Calculated properties

DFT (PBEsol) predicts that Al_Zn (next to 3 S and 1 Te) in ordered Cd0.5Zn0.5S0.75Te0.25 in Pm (substitution level 1/8) has a substitution energy of 0.54 eV. PET-OMAD-S (machine-learned potential) predicts that AuCu2Rh in P4/mmm has a formation energy of 0.05 eV/atom. hybrid DFT (HSE06) predicts that AlMnRh2 (110) in Fm-3m (slab thickness = 4.2 Å) has a computed band gap of 0.00 eV. DFT (r2SCAN) gives neutral La_Al (4-fold site) in Al2LaPd2 in P4/nmm (relative to the pure elements, supercell of 30 atoms) a formation energy of 1.27 eV. GAM gives Li substituting for Au (next to 12 Pd) in Pd8Au3 in C2/m (1 in 9) (remark: doubtful: it includes the strain energy of another functional's geometry) a substitution energy of -0.19 eV. SCAN gives Bi_Na (next to 8 Na) in ordered Na0.625Li0.375 in Im-3m (substitution level 1/20) a density of states within about 0.4 eV of the Fermi level of 0.440 states/eV per atom. hybrid DFT (HSE06) gives AlCuTi in I4mm a density of states within about 0.4 eV of the Fermi level of 0.465 states/eV per atom. AM05 gives Pt2Ta (110) in I4/mmm (slab thickness = 9.5 Å) (remark: doubtful: it includes the strain energy of another functional's geometry) a surface energy of 2.24 J/m2. PET-MAD-S 1.6+D3(BJ) (machine-learned potential) predicts that Cd3K2P4Sn in Cm has a volume of 25.3 Å³/atom. DFT (LDA) predicts that neutral C_i in Nb14RhW in Cmmm (relative to the pure elements, supercell of 32 atoms) (remark: doubtful: it includes the strain energy of another functional's geometry) has a formation energy of -0.81 eV. hybrid DFT (HSE06) predicts that ordered Sc0.6Ga0.2Al0.2N in Imm2 has a computed smallest direct gap of 2.260 eV. HSE06+D3(BJ) gives a 2D form of I2PdSe6 an ionization energy of 6.18 eV. DFT (PBEsol) predicts that CMoN2Nb3 (010) in Immm (slab thickness = 10.9 Å) has a surface energy of 1.95 J/m2. PET-OMat-S (machine-learned potential) gives a neutral Ga-on-P antisite (next to 3 B) in GaB3N2P2 in Cm (32-atom cell, from the pure elements) (remark: doubtful: it includes the strain energy of another functional's geometry) a formation energy of 1.85 eV. SevenNet-l3i5 (machine-learned potential) gives GaMgPd4Y6 in I4/mmm a bulk modulus of 69 GPa. r²SCAN50 predicts that ordered Ba0.5Sr0.5YF5 in C2/m has a computed band gap of 11.96 eV.